DFT results

According to vdW-DF-cx, RuRhPtAl3 (No. 38) (+3% biaxial strain in (001), no Poisson relaxation) has a density of states within about 0.2 eV of the Fermi energy of 0.247 states/eV per atom.

At the SevenNet-0+D3(BJ) (machine-learned potential) level, Ba2CN2BrCl (No. 8) shows a polycrystalline shear modulus in the Voigt-Reuss-Hill approximation of 8.67 GPa, an aggregate Young's modulus Y (VRH) of 23.89 GPa, a maximum zone-centre vibrational frequency of the computational cell of 2020 cm-1, a Ba2CN2Br2–Ba2CN2Cl2 mixing energy (C2/m endmembers as reference) of 5.339 meV per atom, a νH of 0.378 and an aggregate compressional wave velocity VP of 3.342 km s⁻¹.

At the DFT-HSE06 level, Mn3ZnC (No. 221) (-2.4% (110) biaxial strain) shows a density of states within about 0.2 eV of the Fermi energy of 0.117 states/eV per atom, a spin polarization P close to the Fermi level of 27.16 %, a highest spin moment of any atom of 3.641 μB, an energy difference ΔE with respect to the unstrained lattice of 13.81 meV per atom and an average in-plane stress (σxx + σyy)/2 (tensile > 0) of -7.038 GPa. Experiment gives unstrained Mn3ZnC (cubic, Pm-3m) an ordered moment of 1.6 μB (for Mn, ferromagnetic cubic phase, between 233 K and 380 K).

According to DFT-HSE06, LaLuInF7 (Amm2) has a calculated lowest direct band-gap energy E_dir of 5.472 eV.

At the PBEsol on HSE06 bands + SOC level, RbLiZnS2 (No. 119) shows an orientation-averaged electron mobility at 300 K of 97.87 cm² V⁻¹ s⁻¹, an electron mobility (⊥ c, 300 K) of 106.8 cm² V⁻¹ s⁻¹ and an electron mobility parallel to c at 300 K of 79.92 cm² V⁻¹ s⁻¹.

According to DFT-HSE06, AlCu (No. 191) (uniaxial [1-100] strain of +2.4%, laterally clamped) has a density of states within about 0.2 eV of the Fermi energy of 0.259 states/eV per atom and a uniaxial stress (+ tensile, − compressive) of 3.697 GPa.

At the DFT-HSE06 level, TiNiSi4 (No. 166) (-0.75% uniaxial strain parallel to [11-20]) shows a calculated VBM–CBM gap of 0.00 eV.

According to DFT-HSE06, CsLiPdF6 (No. 149) has a cell volume per atom of 17.9 Å³/atom.